formula & symmetry & system & theory & result \\
\hline
Mn2AsBr & #156 & at 4 GPa & r²SCAN & electronic density of states at the Fermi level N(E$_F$) 0.375 states/eV per atom; ⟨v$_F$⟩ 2.609 10⁵ m/s; maximum site-projected spin moment 3.636 μB \\
Co$_3$Au$_3$Sn$_2$ & Amm2 & - & r2SCAN+rVV10 & mean density of states in a window of roughly ±0.2 eV centred on E$_F$ 0.597 states/eV per atom; spin polarization near E$_F$ -48.11 %; maximum site-projected spin moment 1.843 μB \\
W$_4$GeSi$_7$ & Amm2 & - & MACE-MPA-0 (machine-learned potential) & atomic volume 13.7 A^3/atom \\
PdSeS & Pca2$_1$ & -0.75% equibiaxial strain in (001) & rVV10 & energy difference ΔE with respect to the unstrained lattice 0.906 meV per atom; average in-plane normal stress (+ tensile, − compressive) -0.908 GPa \\